DFT results

With LAK on r2SCAN geometries, we obtain for an O atom (neighbours Ga at 1.86 Å (which has 3 O), Ga at 1.88 Å (5 O), Ga at 1.96 Å (5 O); 3.44 Å from the defect) at an O vacancy holding one H (charge 0; as H on metal; the missing O was bonded to 3 Ga and 1 Zn; nearest metals Ga at 1.6 Å, Ga at 1.9 Å, Ga at 2.0 Å, Zn at 2.6 Å and Ga at 3.5 Å) in Ga-Zn-O in the amorphous phase (Ga:Zn at. ratio 5:1) (remark: a learned potential made the glass; this form is never the stable one in HSE06) a s-like net spin within the atom's PAW radius of 0.007 electrons and a l = 1 projected spin population in the atom's PAW augmentation sphere of 0.047 electrons.
Calculations on an In atom (neighbours O at 2.13, 2.14 and 2.32 Å; H at 2.38 Å; nearest metal Zn at 2.97 Å; 2.38 Å from the defect) with the most spin in its sphere at an O vacancy holding one H (charge 0; as H on metal; the missing O was bonded to 2 In and 1 Ga; nearest metals Ga at 1.8 Å, In at 2.4 Å, In at 2.5 Å, Ga at 3.1 Å and Zn at 3.2 Å) in amorphous phase of In-Ga-Zn-O with 3:1:2 cation stoichiometry with LAK on r2SCAN geometries (remark: a learned potential made the glass; it may ionize in a larger cell; this form is never the stable one in HSE06) yield a s-like net spin within the atom's PAW radius of 0.229 electrons, a l = 1 projected spin population in the atom's PAW augmentation sphere of 0.072 electrons and a d-projected spin population within the atomic PAW sphere of -0.005 electrons.
With HSE06 on r2SCAN geometries, we obtain for a Ga atom (neighbours O at 1.88, 1.89, 1.90, 1.99 and 2.12 Å; nearest metal Ga at 2.88 Å; 6.07 Å from the defect) at an O vacancy holding one H (charge 0; as H on metal; the missing O was bonded to 2 Ga and 2 Zn; nearest metals Zn at 1.9 Å, Ga at 2.0 Å, Zn at 2.4 Å, Ga at 2.4 Å and Zn at 3.4 Å) in amorphous Ga-Zn oxide (Ga:Zn = 2:1) (remark: a learned potential made the glass; it may ionize in a larger cell; this form is never the stable one in HSE06) a s-like net spin within the atom's PAW radius of 0.007 electrons, a l = 1 projected spin population in the atom's PAW augmentation sphere of 0.004 electrons and a d-projected spin population within the atomic PAW sphere of 0.001 electrons.
Calculations on an In atom (neighbours O at 2.11, 2.16 and 2.18 Å; H at 2.05 Å; nearest metal Zn at 2.78 Å; 1.63 Å from the defect) with the most spin in its sphere at an O vacancy holding one H (charge 0; as H on metal; the missing O was bonded to 1 In, 1 Ga and 2 Zn; nearest metals In at 1.6 Å, Zn at 2.3 Å, Zn at 2.4 Å, Ga at 2.4 Å and Ga at 3.5 Å) in amorphous phase of In-Ga-Zn-O with 1:1:2 cation stoichiometry with HSE06 on r2SCAN geometries (remark: a learned potential made the glass; this form is never the stable one in HSE06) yield a s-like net spin within the atom's PAW radius of 0.142 electrons, a l = 1 projected spin population in the atom's PAW augmentation sphere of 0.061 electrons and a d-projected spin population within the atomic PAW sphere of 0.008 electrons.
Calculations on an H atom (neighbours Zn at 1.53 Å (which has 2 O); nearest O at 2.53 and 2.85 Å) at an O vacancy holding one H (charge 0; as H on metal; the missing O was bonded to 1 Ga and 2 Zn; nearest metals Zn at 1.8 Å, Ga at 1.9 Å, Zn at 2.0 Å, Zn at 2.7 Å and Zn at 3.3 Å) in amorphous InGaZnO4 with DFT-r2SCAN (remark: a learned potential made the glass; it may ionize in a larger cell; this form is never the stable one in HSE06) yield a s-like net spin within the atom's PAW radius of 0.039 electrons.
With HSE06 on r2SCAN geometries, we obtain for a Zn atom (neighbours O at 1.89 and 1.90 Å; nearest metal Zn at 2.63 Å; 1.75 Å from the defect) with the most spin in its sphere at an O vacancy with one H 4.0 Å away (charge 0; as H on metal; the missing O was bonded to 1 Ga and 3 Zn; the metals nearest to the vacant site are Zn at 1.6 Å, Zn at 1.7 Å, Zn at 1.8 Å, Zn at 3.5 Å and Zn at 3.5 Å) in amorphous In-Ga-Zn oxide (In:Ga:Zn = 1:3:6) (remark: a learned potential made the glass; this form is never the stable one in HSE06) a s-like net spin within the atom's PAW radius of 0.107 electrons, a l = 1 projected spin population in the atom's PAW augmentation sphere of 0.073 electrons and a d-projected spin population within the atomic PAW sphere of 0.005 electrons.
Calculations on a Ga atom (neighbours O at 1.82, 1.86 and 1.87 Å; nearest metal Zn at 2.97 Å; 1.9 Å from the defect) with the most spin in its sphere at an O vacancy holding one H (charge 0; as H on metal; the missing O was bonded to 1 In, 2 Ga and 1 Zn; nearest metals Ga at 1.9 Å, Zn at 2.1 Å, Ga at 2.5 Å, In at 2.7 Å and Ga at 3.3 Å) in amorphous phase of In-Ga-Zn-O with 2:3:1 cation stoichiometry with LAK on r2SCAN geometries (remark: a learned potential made the glass; it may ionize in a larger cell; this form is never the stable one in HSE06) yield a s-like net spin within the atom's PAW radius of 0.079 electrons, a l = 1 projected spin population in the atom's PAW augmentation sphere of 0.066 electrons and a d-projected spin population within the atomic PAW sphere of 0.013 electrons.
With HSE06 on r2SCAN geometries, we obtain for an O atom (neighbours Ga at 1.84 Å (which has 3 O), Ga at 1.84 Å (4 O), Zn at 2.03 Å (4 O); 3.35 Å from the defect) at an O vacancy holding one H (charge 0; as H on metal; the missing O was bonded to 3 Ga; nearest metals Ga at 1.6 Å, Ga at 2.0 Å, Ga at 2.1 Å, Zn at 3.2 Å and Zn at 3.3 Å) in Ga-Zn-O in the amorphous phase (Ga:Zn at. ratio 1:1) (remark: a learned potential made the glass; it may ionize in a larger cell; this form is never the stable one in HSE06) a s-like net spin within the atom's PAW radius of 0.008 electrons and a l = 1 projected spin population in the atom's PAW augmentation sphere of 0.055 electrons.
With HSE06 on r2SCAN geometries, we obtain for a Zn atom (neighbours O at 1.92, 1.92 and 1.94 Å; H at 1.80 Å; nearest metal Ga at 2.80 Å; 1.8 Å from the defect) at an O vacancy holding one H (charge 0; as H on metal; the missing O was bonded to 1 Ga and 2 Zn; nearest metals Ga at 1.6 Å, Zn at 1.9 Å, Zn at 1.9 Å, Zn at 2.9 Å and Ga at 3.2 Å) in amorphous Ga-Zn oxide (Ga:Zn = 1:5) (remark: a learned potential made the glass; it may ionize in a larger cell; this form is never the stable one in HSE06) a s-like net spin within the atom's PAW radius of 0.011 electrons, a l = 1 projected spin population in the atom's PAW augmentation sphere of 0.020 electrons and a d-projected spin population within the atomic PAW sphere of 0.008 electrons.
Calculations on an O atom (neighbours Zn at 1.97 Å (which has 4 O), Zn at 2.05 Å (4 O), Zn at 2.07 Å (4 O), In at 2.18 Å (3 O); 2.74 Å from the defect) at an O vacancy with one H 2.7 Å away (charge 0; as H on metal; the missing O was bonded to 1 In and 2 Zn; the metals nearest to the vacant site are In at 1.7 Å, Zn at 2.2 Å, Zn at 2.5 Å, Zn at 2.6 Å and Zn at 3.1 Å) in In-Zn-O in the amorphous phase (In:Zn at. ratio 1:5) with LAK on r2SCAN geometries (remark: a learned potential made the glass; this form is never the stable one in HSE06) yield a s-like net spin within the atom's PAW radius of 0.004 electrons and a l = 1 projected spin population in the atom's PAW augmentation sphere of 0.072 electrons.
Calculations on an O atom (neighbours In at 2.06 Å (which has 6 O), In at 2.10 Å (5 O), In at 2.31 Å (6 O); 3.85 Å from the defect) at an O vacancy holding one H (charge 0; as H on metal; the missing O was bonded to 1 In and 2 Ga; nearest metals Ga at 1.8 Å, Ga at 1.9 Å, In at 2.5 Å, In at 3.3 Å and Ga at 3.4 Å) in amorphous In-Ga oxide (In:Ga = 1:2) with DFT-r2SCAN (remark: a learned potential made the glass; this form is never the stable one in HSE06) yield a s-like net spin within the atom's PAW radius of 0.005 electrons and a l = 1 projected spin population in the atom's PAW augmentation sphere of 0.055 electrons.
Calculations on an In atom (neighbours O at 2.12, 2.14, 2.20, 2.20, 2.21 and 2.25 Å; nearest metal In at 3.19 Å; 5.07 Å from the defect) at an O vacancy with one H 4.2 Å away (charge 0; as H on metal; the missing O was bonded to 2 In and 1 Ga; the metals nearest to the vacant site are Ga at 1.9 Å, Zn at 1.9 Å, Zn at 2.3 Å, In at 3.1 Å and Ga at 3.8 Å) in amorphous phase of In-Ga-Zn-O with 1:3:2 cation stoichiometry with HSE06 on r2SCAN geometries (remark: a learned potential made the glass; this form is never the stable one in HSE06) yield a s-like net spin within the atom's PAW radius of 0.003 electrons, a l = 1 projected spin population in the atom's PAW augmentation sphere of 0.002 electrons and a d-projected spin population within the atomic PAW sphere of 0.001 electrons.
Calculations on an O atom (neighbours Zn at 2.00 Å (which has 4 O), In at 2.05 Å (3 O), In at 2.18 Å (6 O), In at 2.26 Å (6 O); 3.74 Å from the defect) at an O vacancy holding one H (charge 0; as H on metal; the missing O was bonded to 2 In and 1 Zn; nearest metals Zn at 1.9 Å, In at 2.1 Å, In at 2.9 Å, In at 3.2 Å and In at 3.4 Å) in amorphous In-Zn oxide (In:Zn = 1:1) with DFT-r2SCAN (remark: a learned potential made the glass; it may ionize in a larger cell; this form is never the stable one in HSE06) yield a s-like net spin within the atom's PAW radius of 0.004 electrons and a l = 1 projected spin population in the atom's PAW augmentation sphere of 0.041 electrons.
Calculations on an O atom (neighbours Zn at 1.95 Å (which has 2 O), Zn at 2.06 Å (4 O), In at 2.23 Å (6 O), In at 2.28 Å (6 O); 3.77 Å from the defect) at an O vacancy holding one H (charge 0; as H on metal; the missing O was bonded to 1 In and 2 Zn; nearest metals Zn at 1.9 Å, In at 2.2 Å, Zn at 2.2 Å, In at 2.8 Å and Zn at 3.1 Å) in amorphous In-Ga-Zn oxide (In:Ga:Zn = 2:1:3) with HSE06 on r2SCAN geometries (remark: a learned potential made the glass; it may ionize in a larger cell; this form is never the stable one in HSE06) yield a s-like net spin within the atom's PAW radius of 0.008 electrons and a l = 1 projected spin population in the atom's PAW augmentation sphere of 0.044 electrons.
With DFT-r2SCAN, we obtain for an In atom (neighbours O at 2.09, 2.10, 2.10, 2.14 and 2.17 Å; nearest metal Zn at 3.02 Å; 4.47 Å from the defect) at an O vacancy holding one H (charge 0; as H on metal; the missing O was bonded to 1 In, 1 Ga and 1 Zn; nearest metals Ga at 1.7 Å, Zn at 1.9 Å, In at 2.5 Å, In at 3.7 Å and In at 3.9 Å) in amorphous phase of In-Ga-Zn-O with 2:1:1 cation stoichiometry (remark: a learned potential made the glass; it may ionize in a larger cell; this form is never the stable one in HSE06) a s-like net spin within the atom's PAW radius of 0.002 electrons, a l = 1 projected spin population in the atom's PAW augmentation sphere of 0.001 electrons and a d-projected spin population within the atomic PAW sphere of 0.001 electrons.
With DFT-r2SCAN, we obtain for an H atom (neighbours Ga at 1.60 Å (which has 3 O), Ga at 2.07 Å (3 O); nearest O at 2.62 and 2.81 Å) at an O vacancy holding one H (charge 0; as H on metal; the missing O was bonded to 2 Ga and 1 Zn; nearest metals Ga at 1.8 Å, Ga at 1.9 Å, Zn at 2.1 Å, Zn at 3.5 Å and In at 3.7 Å) in amorphous phase of In-Ga-Zn-O with 1:4:1 cation stoichiometry (remark: a learned potential made the glass; it may ionize in a larger cell; this form is never the stable one in HSE06) a s-like net spin within the atom's PAW radius of -0.005 electrons.
Calculations on an In atom (neighbours O at 2.04, 2.05, 2.06 and 2.07 Å; nearest metal Zn at 3.10 Å; 4.34 Å from the defect) at an O vacancy with one H 2.7 Å away (charge 0; as H on metal; the missing O was bonded to 1 In and 3 Zn; the metals nearest to the vacant site are Zn at 1.9 Å, Zn at 2.0 Å, In at 2.2 Å, Zn at 2.2 Å and Zn at 3.1 Å) in amorphous phase of In-Ga-Zn-O with 5:1:6 cation stoichiometry with DFT-r2SCAN (remark: a learned potential made the glass; it may ionize in a larger cell; this form is never the stable one in HSE06) yield a s-like net spin within the atom's PAW radius of 0.009 electrons, a l = 1 projected spin population in the atom's PAW augmentation sphere of 0.003 electrons and a d-projected spin population within the atomic PAW sphere of 0.000 electrons.
With LAK on r2SCAN geometries, we obtain for a Ga atom (neighbours O at 1.85, 1.89, 1.90, 1.91 and 2.12 Å; nearest metal Ga at 2.85 Å; 4.37 Å from the defect) at an O vacancy holding one H (charge 0; as H on metal; the missing O was bonded to 3 Ga; nearest metals Ga at 1.5 Å, Ga at 1.7 Å, Ga at 2.7 Å, Ga at 2.8 Å and Ga at 3.4 Å) in amorphous form of Ga2O3 (remark: a learned potential made the glass; this form is never the stable one in HSE06) a s-like net spin within the atom's PAW radius of 0.003 electrons, a l = 1 projected spin population in the atom's PAW augmentation sphere of 0.004 electrons and a d-projected spin population within the atomic PAW sphere of 0.001 electrons.
Calculations on an O atom (neighbours Ga at 1.84 Å (which has 3 O), Ga at 1.87 Å (5 O), In at 2.18 Å (5 O); 3.15 Å from the defect) at an O vacancy holding one H (charge 0; as H on metal; the missing O was bonded to 1 In and 2 Ga; nearest metals Ga at 1.8 Å, In at 2.1 Å, Ga at 2.8 Å, In at 3.5 Å and Ga at 3.7 Å) in In-Ga-O in the amorphous phase (In:Ga at. ratio 1:1) with DFT-r2SCAN (remark: a learned potential made the glass; it may ionize in a larger cell; this form is never the stable one in HSE06) yield a s-like net spin within the atom's PAW radius of 0.006 electrons and a l = 1 projected spin population in the atom's PAW augmentation sphere of 0.051 electrons.